Sc₄TeSe₃ (Pmmm) was studied in PBEsol, where its density of states within about 0.4 eV of the Fermi level equals 0.629 states/eV per atom.